With DFT-PBEsol, we obtain for hexagonal WFe<sub>2</sub> (P6<sub>3</sub>/mmc) (remark: doubtful) a lattice constant a of 4.618 Å and a lattice constant c of 7.645 Å. As measured, it has a = 4.727, c = 7.704 Å (hexagonal).
With DFT (r2SCAN), we obtain for a substitutional Pt impurity at the Zr site (Pt<sub>Zr</sub>) (3-fold site) in hexagonal zirconium monoxide (Pt doping level: 11.1%) a lattice constant a of 5.345 Å, a lattice constant c of 3.148 Å, a mean distance from the doped site to its 3 nearest neighbours of 2.695 Å and a change in volume per atom of 0.864 %.
With r2SCAN+D3(BJ), we obtain for Sn substituting for Ga (site 4 of 8) in Ga8Te3Se3S2 (Cm) (1 in 16) a lattice constant a of 33.58 Å, a lattice constant b of 3.897 Å, a lattice constant c of 6.633 Å, a mean distance from the doped site to its 4 nearest neighbours of 2.655 Å and a change in volume per atom of 1.657 %.
Calculations on rhombohedral AlIn<sub>2</sub>ScN<sub>4</sub> (R3m) with DFT (r2SCAN) yield a lattice constant a of 3.167 Å, a lattice constant c of 31.00 Å, a density of 6.615 g/cm³, a mean distance to the nearest neighbour of 2.214 Å and a shortest distance between two atoms of 2.130 Å.